Computed values

| compound | space group | system | functional | remark | result |
|---|---|---|---|---|---|
| wurtzite AlN | P63mc | Hf on Al's site next to interstitial H, charge +1, spin 1/2, about Cs symmetry, nucleus: N with 3 Al at 1.90 to 1.92 Å and 1 Hf at 2.06 Å, 2.19 Å from the atom with the most spin | DD-PBE0 on HSE06 geometries | this charge is never the stable one | isotropic ¹⁴N hyperfine coupling a 6.58 MHz; axial ¹⁴N hyperfine coupling b (A∥ = a + 2b) 3.05 MHz; quadrupole coupling eQVzz/h of ¹⁴N -0.79 MHz; net spin on the atom (in its Voronoi cell) 0.052 electrons |
| gallium(III) nitride (GaN) | - | (H_i + As_N) complex, charge 0, spin 1/2, about Cs symmetry, nucleus: N with 4 Ga at 1.90 to 1.96 Å, 1.96 Å from the atom with the most spin, mean of 2 alike | DD-PBE0 on HSE06 geometries | this charge is never the stable one | isotropic ¹⁴N hyperfine coupling a 28.8 MHz; axial ¹⁴N hyperfine coupling b (A∥ = a + 2b) 3.03 MHz; net spin on the atom (in its Voronoi cell) 0.067 electrons |